First-principles data

orthorhombic BaNi<sub>5</sub>Sb<sub>3</sub> (space group Cmcm, no. 63) was studied in r²SCAN, where its atomic volume equals 18.3 A^3/atom.
orthorhombic Rb<sub>2</sub>LiTlTe<sub>2</sub> (space group Ibam, no. 72) was studied in r2SCAN+rVV10, where its atomic volume equals 36.5 A^3/atom.
Within r²SCAN, PrZn3As3 (space group P63/mmc) is found to have a first-neighbor distance r(Zn–As) of 2.41 Å and a first-neighbor distance r(Pr–As) of 3.02 Å.
Within r²SCAN, orthorhombic CdPa<sub>2</sub>O<sub>6</sub> (space group Immm, no. 71) is found to have a convex hull distance ΔE<sub>hull</sub> of 0.0 meV per atom, a cohesive energy per atom of 6.76 eV per atom, a volumetric mass density of 9.54 g cm⁻³ and a formation energy per atom including spin-orbit coupling of -3.349 eV per atom.
Within HSE06, Pt3Sb2 (space group P-3m1) is found to have a calculated band gap with SOC of 0.00 eV.
Within HSE06, LiEuB3S6 (space group Cc) is found to have a calculated min. direct gap of 2.53 eV.
Within HSE06, monoclinic ScCr<sub>3</sub>O<sub>9</sub> (space group Cc, no. 9) is found to have a max abs(m) in Cr atomic spheres of 0.78 μB.
Within r²SCAN, LaB5O9 (space group P21/c) is found to have an average QTAIM atomic volume of La of 18.0 Å³, an average QTAIM atomic volume of B of 1.4 Å³ and an average QTAIM atomic volume of O of 13.8 Å³.
Within r²SCAN, Y6MgCu2 (space group Immm) is found to have a calculated energy gap of 0.00 eV.
Within r²SCAN, orthorhombic Cu<sub>2</sub>Cr<sub>3</sub>TaS<sub>8</sub> (space group Pmma, no. 51) is found to have a Cu 3d projected DOS at the Fermi level (states/eV per Cu atom) of 0.31, a Cr 3d projected DOS at the Fermi level (states/eV per Cr atom) of 0.15, a Ta 5d projected DOS at the Fermi level (states/eV per Ta atom) of 0.35 and a S 3p projected DOS at the Fermi level (states/eV per S atom) of 0.21.
Within r²SCAN, tetragonal VW<sub>4</sub>Cr (space group P4/mmm, no. 123) is found to have a reflectance (λ = 450 nm) of 57 %, a reflectance (λ = 550 nm) of 58 %, a reflectance (λ = 633 nm) of 58 % and a reflectance (λ = 650 nm) of 58 %.
triclinic PtH<sub>2</sub>Br<sub>4</sub> (space group P-1, no. 2) was studied in r2SCAN+SOC, where its valence-band spin splitting equals 0.00 meV, its α (VB spin splitting) equals 0.00 eV Å, its energy separation of the spin-split conduction bands equals 0.00 meV and its spin-splitting coefficient α for conduction electrons equals 0.00 eV Å.